Computed values

Q: What does PET-OMat-S+D3(BJ) (machine-learned potential) give for a (010)-oriented monoclinic InAgSTe surface in Cc, monoclinic (film 8.6 angstroms in thickness)?
A: The surface energy γ is 0.5 J/m².

Q: What does PBEsol give for the (001) surface of CeO in Fm-3m (12.3 Å film)?
A: The surface energy γ is 1.3 J/m².